DFT results

formula & system & theory & remark & transition-state energy relative to the adsorbed reactant [eV] \\
\hline
reaction RuCl2(CO)3* → RuCl2(CO)2* + CO* on Ru/Si-terminated CsCl-type RuSi(110) precovered with 6.2 CH3 per nm² & lateral cell area: 0.97 nm² & optB88-vdW//rev-vdW-DF2 & the same calculation in rev-vdW-DF2 missed its lab check on clean surfaces' barriers; the surface itself rearranges; the layer rearranges into a higher form than its reference, and a lower one may exist; an adsorbed state may be short-lived & 0.60 \\